Calculated properties

r2SCAN predicts that Al substituting for Ge in V4GeSiN2 (P-6m2) (1 in 4) has a density of states within about 0.4 eV of the Fermi level of 0.746 states/eV per atom.
vdW-DF3-opt1 predicts that YNi5B2 (Immm) has a density of states within about 0.4 eV of the Fermi level of 0.515 states/eV per atom.
r2SCAN+rVV10 gives In substituting for Ag in B11 TiAg (P4/nmm) (1 in 16) a density of states within about 0.4 eV of the Fermi level of 0.549 states/eV per atom.
vdW-DF2 predicts that MgY₂Rh₃ (P3̄m1) has a density of states within about 0.4 eV of the Fermi level of 0.358 states/eV per atom.
PBEsol+D3(BJ) gives a neutral As-on-P antisite in Al2PAs (R-3m) (32-atom cell) a density of states within about 0.4 eV of the Fermi level of 0.336 states/eV per atom.
HSE06 predicts that YCr6Ge6 (P6/mmm) has a density of states within about 0.4 eV of the Fermi level of 0.409 states/eV per atom.
TM predicts that Al substituting for Ge (Al_{Ge}) in IrNiGe₂Si₂ (R3̄m) (substitution level 1/8) has a density of states within about 0.4 eV of the Fermi level of 0.298 states/eV per atom.
PBEsol predicts that Bi substituting for Si in β-ZrSi (Cmcm) (1 in 12) has a density of states within about 0.4 eV of the Fermi level of 0.403 states/eV per atom.
HISS gives USi₃ (Pm3̄m) a density of states within about 0.4 eV of the Fermi level of 0.491 states/eV per atom.
r2SCAN predicts that a neutral vacant Zn site (Va_{Zn}) (site 1 of 3) in FeIr₃Zn₂ (Cmmm) (supercell of 36 atoms) has a density of states within about 0.4 eV of the Fermi level of 0.628 states/eV per atom, a spin polarisation near the Fermi level of 23.53 %, a net spin moment of the cell of 24.77 μB and a largest spin moment on one atom of 3.375 μB.
HISS predicts that D019 Mg₃Y has a density of states within about 0.4 eV of the Fermi level of 0.590 states/eV per atom.
HSE06 predicts that CoNi₂Al₄ (R3̄m) has a density of states within about 0.4 eV of the Fermi level of 0.170 states/eV per atom.
r2SCAN+SOC gives neutral Ti on the Ge site (Ti_{Ge}) in Ti₆Ge₂Si (P31m) (supercell of 54 atoms) a density of states within about 0.4 eV of the Fermi level of 0.671 states/eV per atom.
LDA predicts that Fe₄Ir₄Mn₄AlGa₃ (P4̄3m) has a density of states within about 0.4 eV of the Fermi level of 1.128 states/eV per atom, a spin polarisation near the Fermi level of 15.54 % and a largest spin moment on one atom of 2.439 μB.
r2SCAN predicts that S substituting for N (next to 3 Hf and 3 Zr) in Hf2Zr2VN5 (R-3m) (1 in 20) has a density of states within about 0.4 eV of the Fermi level of 0.370 states/eV per atom and a spin polarisation near the Fermi level of 27.27 %.
r2SCAN+D3(BJ) predicts that Au substituting for Ta (Au_{Ta}) (site 2 of 2) in 4H(b)-TaSe₂ (substitution level 1/12) has a density of states within about 0.4 eV of the Fermi level of 0.544 states/eV per atom.
PBEsol predicts that Mn5Si3-type Y₅Si₃ has a density of states within about 0.4 eV of the Fermi level of 0.679 states/eV per atom.
r2SCAN+SOC gives Ba2Pt3Zn6 (P-62m) a density of states within about 0.4 eV of the Fermi level of 0.385 states/eV per atom.
TM gives a neutral vacant Ba site (Va_{Ba}) (site 3 of 3) in Ba₃LaS₄ (P2/c) (supercell of 32 atoms) a density of states within about 0.4 eV of the Fermi level of 0.239 states/eV per atom.
MVS gives V₃Mo₂Pd (P4/mmm) a density of states within about 0.4 eV of the Fermi level of 0.964 states/eV per atom.
HSEsol predicts that Fe₆Pt₂PdNi (P4mm) has a density of states within about 0.4 eV of the Fermi level of 0.328 states/eV per atom, a spin polarisation near the Fermi level of -38.83 % and a largest spin moment on one atom of 3.483 μB.
PBEsol gives neutral Zr on the Pd site (Zr_{Pd}) in ZrTi₂PdO (I4/mcm) (supercell of 30 atoms) a density of states within about 0.4 eV of the Fermi level of 0.851 states/eV per atom.
PBEsol+SOC predicts that a neutral V vacancy in CaCo3V4O12 (Im-3) (40-atom cell) has a density of states within about 0.4 eV of the Fermi level of 0.549 states/eV per atom and a largest orbital moment on one atom, in size of 0.174 μB.
r2SCAN+SOC gives Hf substituting for Ca in Ca6Ag16N (Im-3m) (1 in 12) a density of states within about 0.4 eV of the Fermi level of 0.392 states/eV per atom.
PBEsol gives neutral Ru on the Ge site (Ru_{Ge}) in RuCo₃Ge₃Si (R3) (supercell of 32 atoms) a density of states within about 0.4 eV of the Fermi level of 0.768 states/eV per atom, a net spin moment of the cell of 0.000 μB and a largest spin moment on one atom of 0.000 μB.
mBEEF predicts that a neutral vacant Pt site (Va_{Pt}) (8-fold site) in Hf₅Pt₃ (I4/mcm) (supercell of 32 atoms) has a density of states within about 0.4 eV of the Fermi level of 1.012 states/eV per atom.
LDA gives neutral Co on the Sn site (Co_{Sn}) in Zr₃CoAl₃Sn₂ (P31m) (supercell of 27 atoms) (remark: doubtful: the cells may be in different spin or electronic states, so their differences needn't come from the stated change) a density of states within about 0.4 eV of the Fermi level of 0.655 states/eV per atom.
LDA predicts that Cd substituting for Ga (Cd_{Ga}) in SrMgZnGa₂ (I4̄m2) (substitution level 1/10) has a density of states within about 0.4 eV of the Fermi level of 0.439 states/eV per atom.
HSE06 predicts that neutral Sn on the As site (Sn_{As}) (site 1 of 2) in Sn₄As₃S (Cmmm) (supercell of 32 atoms) has a density of states within about 0.4 eV of the Fermi level of 0.363 states/eV per atom.
r2SCAN gives LaSc₂O₄ (I4₁/amd) a density of states within about 0.4 eV of the Fermi level of 0.409 states/eV per atom.
OFR2 predicts that Ni8InSn2 (Immm) has a density of states within about 0.4 eV of the Fermi level of 0.942 states/eV per atom.
r2SCAN gives neutral Ga on the Co site (Ga_{Co}) in BaCo₂Ga₃ (Cmcm) (supercell of 24 atoms) a density of states within about 0.4 eV of the Fermi level of 0.648 states/eV per atom.